First-principles data

a free-standing (111) film of 2 cation layers cut from polar orthorhombic (Pca21) HfO2, polar axis c, with 4 H2O taken up on each face and 1 × (H⁺ taken off on the positive face and H⁺ added on the negative face) per 45 Å² cell; r2SCAN+rVV10 (remark: not checked against measurements); tensile (+) or compressive (−) surface stress along the cell's 7.11 Å axis 0.88 N/m; surface stress ⊥ 7.11 Å cell edge (+ tensile, − compressive) 0.70 N/m; absolute off-diagonal component of the surface stress tensor, with one axis along the 7.11 Å cell edge 0.12 N/m